Computed values

Formula & Space group & Method & Remark & Formation energy [eV/atom] \\
\hline
orthorhombic InGaAlAs3 & Imm2, #44 & PBEsol+D3 & doubtful: it includes the strain energy of another functional's geometry & -0.30 \\